DFT results

2H β-copper(I) thiocyanate, oxygen atom occupying a nitrogen lattice site (O_N), in equilibrium with the phases into which the crystal would decompose | r2SCAN with HSE06 band edges | formation energy (charge +1, Fermi level at VBM) 0.78 eV | formation energy (charge 0, Fermi level at VBM) 1.36 eV | formation energy (charge -1, Fermi level at VBM) 2.91 eV
SnV4O12 (C2), (001) surface, ending in O over half a plane of V and O, from the bulk band edges | HSE06 | EA 5.60 eV
Sc0.75Ga0.25TaO4 (P2/c, no. 13), random alloy | r2SCAN | ΔH_mix 6.7 meV/atom | regular-solution coefficient of the mixing energy 0.214 eV per shared site | density ρ 7.20 g/cm³ | relative volume deviation from Vegard's law 0.0 %
Ni4B3 (C2/c), (11-1) surface, ending in Ni over 2 Ni | r2SCAN | workfunction 4.80 eV
Mo2N (Pbcn), (100) surface, ending in 2 Mo over N and, on the other side, ending in N over 2 Mo | r2SCAN | mean specific surface energy 2.47 J/m2 | mean tensile surface stress τ (in-plane average) 1.4 N/m
Y3RhIn5 (P-62m, no. 189), In and Rh on each other's sites, charge: 0 | r2SCAN | formation energy of a close antisite pair 0.84 eV
BaMnO2Se(1 3 1) slab (Cmcm, no. 63), outermost layer MnO, subsurface O | r2SCAN | μ_loc (topmost Mn atoms) 3.07 Bohr magnetons
Nb2PS10 (P21212), (001) surface, ending in S over 2 S, from the bulk band edges | HSE06 | valence band maximum below the vacuum level 5.76 eV
SrCaNF (R3m), interstitial H | r2SCAN with HSE06 band edges (remark: further charges may be stable) | (1+/1-) charge transition level above the VBM 1.86 eV | (1+/1-) charge transition level below the CBM 0.99 eV
GdO2 (C2/m, no. 12) | r2SCAN | total magnetic moment per atom 0.00 μB/atom
TaVTe4 (P2/m, no. 10) | r2SCAN+rVV10 | calculated Eg 0.00 eV
Sr2Zn2As3 (C2/m, no. 12), selenium atom occupying an arsenic lattice site (Se_As), site 4i at 0.35 0 0.71, in the growth that favours it most | r2SCAN with HSE06 band edges | formation energy ΔEf with the Fermi level at the center of the bandgap 1.34 eV